Calculated properties

r²SCAN+U gives Mg30FeNbO32 (space group P4/mmm) a shear modulus G of 126 GPa and a Young's modulus of elasticity of 301 GPa.

AMSET without the carriers' screening of phonons (r²SCAN's bands fitted to HSE06's, with spin-orbit coupling) predicts that In2Ga4O9 (space group P-3c1) has an AMSET-calculated electron mobility μe at 900 K of 25 cm²/(V s), a maximum n-type power factor at 900 K (AMSET) of 2.8 μW/(cm K²), an AMSET-predicted Seebeck coefficient α at 900 K for 10¹⁹ cm⁻³ electron doping of -238 μV K⁻¹, a peak n-type ZT at 900 K with an assumed lattice thermal conductivity of 0.20, an electron mobility μe at 900 K along the second-highest-mobility axis (AMSET) of 25 cm²/(V s) and an electron POP scattering rate at 900 K (undoped crystal) of 274.4 per ps.

r²SCAN with spin-orbit coupling predicts that ScHfN (space group P3m1) has an average band spin splitting at the Fermi energy calculated with r2SCAN of 87 meV.

r²SCAN predicts that Hf3Tc2In (space group P4/mmm) has a mean atomic volume of 18.8 Å3/atom.